First-principles data

| Crystal | Symmetry | Case | Method | Remark | Result | measured |
|---|---|---|---|---|---|---|
| tetragonal SrHfO3 | I4/mcm | Cr on Hf's site | r2SCAN, against HSE06's band edges | - | donor level below the CBM 4.26 eV; acceptor level above the VBM 2.15 eV; depth of the defect's deepest level from the nearer band edge 2.15 eV | - |
| Ni$_5$Ga$_6$ | Immm | - | r²SCAN | - | heat of formation -0.37 eV per atom | - |
| Ca$_5$Al$_2$Sb$_6$ | Pbam | - | HSE06 with spin-orbit coupling | - | calculated band gap 0.55 eV | optical gap 0.65 eV (Ca5Ga2As6 type, optical absorption) |
| Co8Pt | I4/mmm | - | r2SCAN+rVV10 | - | net magnetic moment μ 1.72 μB per atom | - |
| ScGe3 | Cmcm | - | PBEsol | - | shear modulus G 60 GPa; Young's modulus (Y) 146 GPa | - |
| ordered BeSnAs$_{1.5}$P$_{0.5}$ | C2 | - | a search for surface states (r2SCAN+rVV10) | may differ on a face or cut of like energy | calculated energy depth to which empty surface states extend into the bandgap 0.46 eV; calculated energy by which filled surface states extend into the bandgap 0.00 eV; calculated portion of the bandgap spanned by surface states 0.46 eV | - |
| Pd$_2$Te | Pnma | - | r²SCAN | - | net magnetic moment μ 0.00 μB per atom | - |
| BaZn$_{11}$ | I4$_1$/amd | $\mathrm{H_{i}}$ | r²SCAN | - | interstitial hydrogen binding energy -0.53 eV; ΔV on adding one H atom 2.2 Å^3; ΔM$_{tot}$ of the cell on adding one H atom 0.00 Bohr magnetons | - |
| Sc$_3$MgAg$_4$ | P4/mmm | (110) facet | the study of adsorption in HSE06+D4 (starting from r2SCAN's structures) | - | adsorption energy of oxygen from HSE06 with the D4 dispersion correction -2.922 eV | - |
| perovskite-type Sc$_3$InB | - | - | r²SCAN | - | net magnetic moment μ 0.00 μB per atom | - |
| ScMoB$_4$ | P6/mmm | - | r²SCAN | - | average volume per atom 9.2 Å^3/atom | - |
| LaPd$_2$Ga | Pnma | (201) facet | PBEsol | - | surface energy 1.22 J/m2 | - |